HfIrRhSn (I-4m2), Fe substituting for Ir, 12.5% Fe
functional: PBEsol
remark: doubtful: the average over energy may be far from the value at the Fermi level itself, and can even change the other way
density of electronic states g(E) within roughly 0.4 eV on either side of the Fermi level: 0.387 states/eV per atom

ordered SnS<sub>1.2</sub>Se<sub>0.8</sub>, arsenic on the sulfur site (site 2 of 3) in a sheet, 1 in 12
functional: r2SCAN+rVV10
E<sub>vac</sub> − E<sub>F</sub>: 6.36 eV